Calculations on Pd4SnPb (Pmn21) with WC (remark: doubtful: it includes the strain energy of another functional's geometry) yield an energy of mixing from Pd2Sn and Pd2Pb in the Pnma structure of 11.14 meV/atom.